| compound | symmetry | system | theory | remark | result | measured |
|---|---|---|---|---|---|---|
| second intermediate in the aqueous cleavage of the Si-O bond of Si(OSiH3)2(OH)-OSiH3 (a cluster model of SiO2) by HF2⁻ with NH4⁺ | - | 3 further explicit waters, etchant at 1 mol/L, its parts already together, associative path; at this point: adduct | B3LYP-D4/C-PCM | - | Si–O_LG distance (LG: leaving group) 1.917 Å; new Si–F bond length 1.715 Å; bond angle between the newly attached and departing groups 177 deg | - |
| InGaZnO4 (amorphous, quench rate = 3 K/ps) | - | Zn atom (bonded to 5 O at 1.92 to 2.29 Å), quenched sample no. 2, free of defects | r2SCAN with semicore states | such values missed their lab check; a learned potential made the glass; the sign means little, as η is near 1 | ⁶⁷Zn quadrupole coupling constant (C_Q) -25.9 MHz | - |
| HI(ads) on RuAl(100) with Al termination | - | - | r2SCAN+rVV10//rev-vdW-DF2 | the same calculation in rev-vdW-DF2 missed its lab check on binding energies | Gibbs free energy change on adsorption (harmonic) at 200 °C and 10 Pa 0.70 eV; Gibbs free energy change on adsorption (harmonic) at 300 °C and 10 Pa 0.91 eV; Gibbs free energy change on adsorption (harmonic) at 400 °C and 10 Pa 1.12 eV | - |
| V_O in amorphous In-Ga-O (In:Ga = 1:5 at. ratio) | - | site mean | DD-PBE0 | a learned potential made the glass; not checked against measurements | trap depth E_c − E_t (2+/0) 0.69 eV; (+2/0) charge transition level below the conduction band minimum, after any downhill hop in each charge state 0.42 eV; thermodynamic +2/0 transition level measured down from the CBM, both charges on a single site 0.81 eV | - |
| Rh/Cu(2 ML)/Rh(111) with the overlayer pseudomorphic, single adatom | - | - | RPBE | the same calculation in r2SCAN+rVV10 missed its lab check on metal adatoms; the program warned about an electronic state; the added element's arrangement is assumed | adatom adsorption energy E_ads (gas-phase atom as zero, negative if bound) -3.150 eV | - |
| cubic SiC | F-43m | - | RPBE | - | a 4.399 Å | a = 3.073, c = 7.57 Å (β (3C), hexagonal setting of cubic cell) |
| gaseous RhCl(OH) | - | name: chloro(hydroxo)rhodium | ωB97X-D3(BJ) | - | r(Rh-Cl) 2.211 Å; r(Rh-O) 1.867 Å; θ_Cl-Rh-O 176 deg | - |
| α-cristobalite SiO2(101) with 4.9 single silanols per nm² | - | etch step (*O)3SiF + CF4(g) → (*O)2SiF2 + *OCF3 (CF4 breaking the Si-O back bond), 1.63 nm² cell | rev-vdW-DF2//r2SCAN+rVV10 | not checked against measurements | adsorption energy of the pre-reaction complex (negative if exothermic) -0.17 eV; E_rxn (product minus isolated reactants) 0.50 eV | - |
| the reaction Si2H6* → SiH3SiH2* + H* on Si-terminated C54-TiSi2(111) precovered with 8.8 Br per nm² | - | 1.36 nm² cell | RPBE//rev-vdW-DF2 | not checked against measurements; the surface itself rearranges; the layer rearranges into a higher form than its reference, and a lower one may exist; an adsorbed state may be short-lived; the layer has a lower arrangement that the search missed; the search may have missed a lower arrangement of the layer; may include a further rebuilding of the surface; the layer is metastable | ΔE_r (each adsorbed species calculated separately) 1.23 eV | - |
| the gas-phase ligand exchange GeH4 + Zn(C2H5)2 → GeH3CH2CH3 + ZnH(C2H5) | - | - | transition-state theory with Eckart tunneling on PBE0-D3(BJ)//ωB97X-D3(BJ) | not checked against measurements | log10(k_∞/cm³ molecule⁻¹ s⁻¹) at 100 °C -34.0; log10(k_∞/cm³ molecule⁻¹ s⁻¹) at 200 °C -29.7; log10(k_∞/cm³ molecule⁻¹ s⁻¹) at 300 °C -26.9; log10(k_∞/cm³ molecule⁻¹ s⁻¹) at 400 °C -24.9 | - |
| amorphous indium-gallium oxide (3:1 In:Ga) | - | In atom (bonded to 6 O; 2.93 Å from the defect) at interstitial H (charge +1; as a hydroxyl; nearest metals In at 2.4 Å, Ga at 2.6 Å, In at 2.7 Å, In at 2.9 Å and Ga at 3.2 Å) | LAK on r2SCAN geometries | such values missed their lab check, which had only other elements; a learned potential made the glass | quadrupole coupling constant C_Q of ¹¹⁵In 276 MHz | - |
| regular Si-Si bond with added 2 F near the interface of SiO2 on Si(001) (model 3) | - | located in Si, interface 1 at a distance of 1.6 Å | DFT-r2SCAN | one site in one model; not checked against measurements | energy of passivation with F2 molecules as the source or sink of atoms (E_F midway between the Si VBM and CBM, negative if exothermic) -7.98 eV; passivation reaction energy (negative if exothermic) from 2 HF, releasing H2 (Fermi level at mid-gap of Si) -2.34 eV | - |
| clean Si(001)-2×1, strained by +3.0% in its plane | - | reaction SiH3CH3(g) → SiH2CH3* + H* (dissociative adsorption) at the two atoms of one dimer (bare Si and bare Si), 2.51 nm² cell | transition-state theory on HSE06-D3(BJ)//r2SCAN+rVV10 | r2SCAN+rVV10 missed its lab check on barriers | log10 of the gas-surface reaction rate in s⁻¹ per free site at a reactant gas pressure of 1 Torr and 400 °C 4.7; log10 of the gas-surface reaction rate in s⁻¹ per free site at a reactant gas pressure of 1 Torr and 600 °C 4.1; log10 of the gas-surface reaction rate in s⁻¹ per free site at a reactant gas pressure of 1 Torr and 800 °C 3.7; log10 of the gas-surface reaction rate in s⁻¹ per free site at a reactant gas pressure of 1 Torr and 1000 °C 3.5; log10 of the surface reaction rate constant in s⁻¹, starting from the adsorbed state, at 400 °C 10.4; log10 of the surface reaction rate constant in s⁻¹, starting from the adsorbed state, at 600 °C 10.8 | - |
| gaseous Ti(NEtMe)2 | - | name: bis(ethylmethylamido)titanium | binary-encounter-Bethe (BEB) theory on Hartree-Fock orbitals with an ωB97M-V threshold | not checked against measurements; Hartree-Fock's electronic state may differ from DFT's | k_ion (Maxwellian electrons, k_BT = 2 eV) 1.5e-15 m³/s; k_ion (Maxwellian electrons, k_BT = 3 eV) 7.6e-15 m³/s; k_ion (Maxwellian electrons, k_BT = 5 eV) 3.8e-14 m³/s; k_ion (Maxwellian electrons, k_BT = 10 eV) 1.8e-13 m³/s | - |
| In2O3 (cubic, Ia-3) with a substitutional Nb content of 9.5×10²⁰/cm³ (3.12% of In lattice sites) | - | ordered neutral dopants, site CN = 6 (O neighbors), undoped-host lattice (r2SCAN), site sym. 2, w/o SOC | DFT-r2SCAN | not checked against measurements; another form is close in energy, and other methods may prefer it | Fermi level position above the CBM 1.543 eV | - |
| β-Si3N4(0001) with 6.0 OH and 6.0 NH per nm² | - | reaction O-H* + MoO2Cl2 → O-MoO2Cl* + HCl at a full inhibitor layer of (dimethylamino)trimethylsilane (bound by SiMe3(NMe2) + H* → SiC3H9* + C2H7N; 2.0 per nm²), less one molecule per cell,, 1.50 nm² cell, gas at 10 Pa | transition-state theory on optB88-vdW//r2SCAN+rVV10 | not checked against measurements; the slab has a lower form; with estimated vibrations | log10 of net reaction events per site per second at 250 °C, disregarding competing reactions 1.1; log10 of net reaction events per site per second at 400 °C, disregarding competing reactions 0.9; log10 of net reaction events per site per second at 550 °C, disregarding competing reactions 0.8 | - |